DFT results

Task: estimate the r2SCAN+rVV10 result for ferroelectric orthorhombic (Pca2_1) ZrO$_{2}$ with 3.12% uncompensated oxygen vacancies (per O site) (pseudomorphic to the polar phase's (111) plane biaxially strained by 0%, adopting its own minimum-energy orientation, Zr$_{32}$O$_{62}$ cell).
Answer: volume per cation site 33.75 Å3 and average in-plane stress (positive = tensile, negative = compressive) -0.2 GPa

Task: estimate the r2SCAN+rVV10 result for wurtzite AlN co-doped with In (4.17% of cation sites) and Gd (4.17% of cation sites) (cell relaxed to zero stress, single Al$_{44}$In$_{2}$Gd$_{2}$N$_{48}$ SQS, lowest-energy polarization inversion path found with no imposed uniformity, 48 f.u.) (remark: 4f levels left out).
Answer: transition-state volume per cation 22.07 Å3, (c/a)_TS 1.602 and calculated energy gap (at the transition state) 3.63 eV

Q: What does r2SCAN+rVV10 give for the polar Pca2₁ phase of HfO$_{2}$ with 3.12 cat.% Y and H on 1.56% of anion sites (zero stress, one Hf$_{31}$YO$_{63}$H SQS supercell, coherent switching, oxygen moving across the cation planes, Pbcm pathway)?
A: The transition-state volume per cation is 32.44 Å3 and the calculated energy gap (at the transition state) is 4.90 eV.

Q: What does r2SCAN+rVV10 give for w-AlN with 6.25% Hf and 2.08% compensating vacancies on the cation sublattice ((0001) layer under equibiaxial strain of -1%, one Al$_{44}$Hf$_{3}$N$_{48}$ special quasi-random cell, domain-wall-free polarity inversion through the h-BN-like layered structure)?
A: The transition-state volume per cation is 19.02 Å3, the (c/a)_TS is 1.464 and the calculated energy gap (at the transition state) is 3.17 eV.

Task: estimate the r2SCAN+rVV10 result for polar orthorhombic (Pca21) HfO$_{2}$ with Ti on 6.25% of the cation sites (+2% biaxially strained (001) film, disorder represented by a single Hf$_{30}$Ti$_{2}$O$_{64}$ SQS, concerted polarization flip, polar and spacer layers exchanging roles).
Answer: transition-state volume per cation 33.97 Å3 and calculated energy gap (at the transition state) 3.50 eV

Q: What does r2SCAN+rVV10 give for polar orthorhombic (Pca21) HfO2 with S on 6.25% of the anion sites (stress-free, Hf32O60S4 cell, uniform polarization reversal with the polar and spacer layers swapping roles)?
A: The transition-state volume per cation is 36.34 Å3 and the calculated energy gap (at the transition state) is 3.25 eV.

Q: What does r2SCAN+rVV10 give for layered hexagonal (held flat) Al0.67Sc0.33N with Zn on 4.17% of the cation sites and Si on 4.17% of the cation sites (stress-free, one quasi-random Al28Sc16Si2Zn2N48 cell)?
A: The volume per cation site is 21.82 Å3 and the c/a is 1.249.

Task: estimate the r2SCAN+rVV10 result for polar orthorhombic (Pca21) HfO2 with Ca on 3.12% of the cation sites and W on 3.12% of the cation sites (stress-free, one quasi-random Hf30CaWO64 cell).
Answer: volume per cation site 33.21 Å3 and mean polar off-site displacement of the anion sublattice from fluorite 0.284 Å